LDA run on cubic ZnCd₃S₄ [No. 215] finished: energy of mixing ΔE_mix (reference states: ZnS and CdS, both in space group F4̄3m) = 9.855 meV atom⁻¹